DFT-r2SCAN predicts that RhRuTc6 in P-6m2, #187 has an ω_log (r2SCAN) of 19.4 meV, a clean-limit London penetration depth (r2SCAN) of 41 nm, a ξ_0 (clean limit, r2SCAN) of 53 nm, a Fermi-surface variation of the superconducting energy gap Δ calculated with r2SCAN of 70 % and an electron–phonon coupling constant times mean square phonon energy in r2SCAN of 335 meV².